Simulation summary

According to r2SCAN-D4/SMD//B3LYP-D4, Ge–Si bond cleavage in GeH(SiH3)(OH)-SiH3 (a cluster model of SiGe) by F⁻ in aqueous solution (adduct-free direct pathway, 1 M etchant, 3 added explicit waters) (remark: this method missed its lab check) has a ΔG(separated reactants → reactant complex) at 25 °C of 19.7 kJ mol⁻¹, an intermediate free energy referenced to the free reactants (bond broken, entering group bonded to the centre, 25 °C) of 127.9 kJ mol⁻¹, a relative free energy of the second transition structure (H transfer) at 25 °C, with the sum of the isolated reactants set to zero of 123.0 kJ mol⁻¹ and a Gibbs energy ΔG of the post-reactive complex relative to the reactants at infinite separation (25 °C) of 29.0 kJ mol⁻¹.
According to r2SCAN meta-GGA, a single Cl atom inserted into amorphous TaN (in one cell, at the most stable site, with nearby atoms Ta 2.45, Ta 2.53, N 2.58, N 2.74, Ta 2.75, N 2.76, Ta 2.78 Å away) (remark: a learned potential made the glass) has an AIM charge of Cl of -0.71 e, an approximate V̄_Cl per atom of 6.9 Å3 and a maximum atomic displacement in the host (occurring for N) of 0.27 Å.
According to r2SCAN-D4/SMD//B3LYP-D4 with no outer waters, the aqueous equilibrium [VO(O2)(H2O)4]⁺ + H2O2 ⇌ [VO(H2O2)(O2)(H2O)3]⁺ + H2O (ligand, in any protonation state: peroxide) (remark: not checked against measurements, and ωB97M-V/SMD's mean absolute error on binding constants is 8.1 log units) has a log_10 K (25 °C) of -4.0.
At the scalar-relativistic LDA level, an isolated pair of neutral Mg and Mn atoms (lowest electronic state found, head-on collision, by centre-of-mass energy) (remark: not checked against measurements) shows a distance of closest approach at 1000 eV of 0.4234 Å and a distance of closest approach at 3000 eV of 0.2766 Å.
At the HSEsol level, a H interstitial complexed with substitutional Mg on the Al site in theta-Al2O3 [C2/m, monoclinic] (lowest-energy structure taken separately for each charge) (remark: not checked against measurements) shows a P_min (q = 0), lowest principal value of the elastic dipole tensor Pij (P > 0 for expansion) of 2.4 eV, a P2 (q = 0), elastic dipole tensor eigenvalue with P1 ≤ P2 ≤ P3 (positive for expansion) of 9.7 eV and a largest principal value of the elastic dipole tensor in charge state 0 (positive for lattice expansion) of 11.6 eV.
At the r2SCAN+rVV10 level, BuSH adsorbed on bare C54-TiSi2(001) (non-dissociative adsorption, θ = 0.64 nm⁻²) (remark: not checked against measurements; the thin slab distorts; the surface is metastable, as it has a lower form) shows an adsorption energy (negative if bound) of -1.44 eV.
At the B2GP-PLYP-D3(BJ)//ωB97X-D3(BJ) level, gaseous ZnCl(iPr-amd) (name: chloro(N,N'-diisopropylacetamidinato)zinc) (remark: not checked against measurements) shows an ionisation energy (vertical) of 7.88 eV, an adiabatic ionization energy of 7.66 eV, an EA (adiabatic) of 0.11 eV and a vertical electron detachment energy of the anion of 1.37 eV.
According to r2SCAN meta-GGA, substitutional Na on the Ga site in alpha-Ga2O3 [R-3c, rhombohedral] has a number of unpaired electrons (q = +2) of 0.0, a number of unpaired electrons (q = -1) of 1 and a number of unpaired electrons (q = -2) of 0.0.
At the HSE06 hybrid DFT level, substitutional Au on the Si site in N2OSi2 [Cmc2_1, orthorhombic] shows a maximum stable charge state of 1 e and a lowest thermodynamically stable charge state of -5 e.
At the ωB97M-V//ωB97X-D3(BJ) level, the gas-phase dissociative ionization e⁻ + CHBr2 → CHBr⁺ + Br + 2 e⁻ (remark: not checked against measurements) shows a 0 K thermochemical threshold energy of 11.90 eV.
According to CCSD(T)//ωB97X-D3(BJ), the ionizing collision of an electron with a free SiOCl molecule producing SiO + Cl⁺ + 2e (remark: not checked against measurements) has a 0 K thermochemical threshold energy of 14.66 eV.
At the optB88-vdW//rev-vdW-DF2 level, C6* (ring) → C6* (chain) on Mo(110) (chain-C6: a chain of bare carbon atoms, ring-C6: a ring of bare carbon atoms) (remark: not checked against measurements) shows an energy of reaction with all species adsorbed separately of -1.20 eV.